Calculated properties

- ZrSi2 (Cmcm), V migration by the interstitial mechanism, axes c < a < b: RPBE on r²SCAN geometries magnetic moment of V (at the transition state) 0.29 μB